| crystal | functional | remark | Δ_rH(298 K) [kJ/mol] |
|---|---|---|---|
| gas-phase reaction CoI2 → CoI + I | CCSD(T)//PBE0-D3(BJ) | not checked against measurements; spin-orbit coupling is treated only roughly; a large T1 diagnostic | 298.7 |